Computed values

a-InGaZnO₄ obtained at a quenching rate of 270 K ps⁻¹, Zn atom (bonded to 4 O; to 5 O without the defect; 2.23 Å from the defect) at an O vacancy holding one H (charge +1; as H on metal; the missing O was bonded to 2 In, 1 Ga and 1 Zn; nearest metals Ga at 1.8 Å, Zn at 2.2 Å, In at 2.6 Å, In at 2.8 Å and Ga at 3.3 Å) by r²SCAN (remark: such values missed their lab check; a learned potential made the glass) → QCC C_Q for Zn-67 24.8 MHz, quadrupole asymmetry parameter η 0.69